First-principles data

When PtLa6O12 in R-3 is calculated with r²SCAN, the rms displacement at 298 K (La, c) is 0.073 Å, the rms displacement at 298 K (La, perpendicular to c) is 0.074 Å, the rms displacement at 298 K (Pt, c) is 0.058 Å, the rms displacement at 298 K (Pt, perpendicular to c) is 0.061 Å, the rms displacement at 298 K (O, c) is 0.088 Å and the rms displacement at 298 K (O, perpendicular to c) is 0.091 Å.